When a molybdenum interstitial defect (Mo(i)) in baddeleyite-type HfO2 (charge +2, spin 1, about Ci symmetry, nucleus: Mo with 6 O at 2.05 to 2.37 Å and 2 Hf at 2.56 Å, part of the defect and with the most spin) is calculated with PBEsol on HSE06 geometries (remark: not checked against measurements; the ground state is unsure), the CQ(⁹⁵Mo) is -12.0 MHz.
We ran DD-PBE0 on HSE06 geometries on a molybdenum interstitial defect (Mo(i)) in Si (charge +1, spin 1/2, about C3v symmetry, nucleus: Mo with 10 Si at 2.43 to 2.80 Å, part of the defect and with the most spin) (remark: not checked against measurements; sensitive to the k-mesh) and found that its CQ(⁹⁵Mo) is -1.24 MHz.